compound; space group; system; functional; remark; formation energy [eV/atom]
ordered TiW₀.₅Mo₀.₅Te₄; P-6m2; -; r2SCAN+rVV10; doubtful: it includes the strain energy of another functional's geometry; -0.43
Pr₂FeS₄; R-3m; -; PBE; -; -1.65
Ga4Te2SeS; P3m1; -; SevenNet-l3i5+D3(BJ) (machine-learned potential); -; -0.43
WMo; Imma; started as Imma; PBEsol; -; -0.01